First-principles data

## hexagonal niobium nitride in P-6m2, C at a vacancy trap on the N sublattice, carbon with 6 Nb and 2 N in its coordination shell
r²SCAN results
net Bader charge of carbon: -1.60 e
QTAIM atomic basin volume of C: 10.6 Å3